Calculated properties

Compound, Symmetry, System, Theory, N(E) within ~0.4 eV of EF [states/eV per atom], Spin polarization near EF [%], Total magnetic moment per cell [μ_B], Maximum local spin moment [μ_B]
MoTiS2Te2, P-6m2, "W replacing Mo (WMo), 1-in-4 replacement", rev-vdW-DF2, 0.633, 8.63, 0.839, 0.175